{"formula": "reaction SiH2C(CH3)(NCH3)2* → Me-amd* + SiH2* on Ni/Si-terminated NiSi(010) (axes b < a < c)", "case": "Me-amd: N,N'-dimethylacetamidinate", "xc": "rev-vdW-DF2", "C-Si distance in the transition state (breaking bond) [Å]": 2.50, "magnitude of the transition state's imaginary frequency (rigid slab) [cm-1]": 226, "net Bader charge on the adsorbate in the transition state [e]": -1.14, "zero-point correction to the forward barrier [eV]": -0.02}
{"formula": "reaction SiCH3* → CH3* + Si* on Si-terminated HfSi(210) (axes b < c < a)", "xc": "rev-vdW-DF2", "C-Si distance in the transition state (breaking bond) [Å]": 2.55, "magnitude of the transition state's imaginary frequency (rigid slab) [cm-1]": 179, "net Bader charge on the adsorbate in the transition state [e]": -0.46, "zero-point correction to the forward barrier [eV]": -0.06}